compound	symmetry	case	theory	d_NN(La–Se) at q = +1 [Å]	La off-site displacement, q = +1 [Å]
ordered Mg0.25Zn0.75Se	No. 215	substitutional lanthanum on the zinc site, ordered phase of the alloy	DD-RSH-CAM	2.83	0.04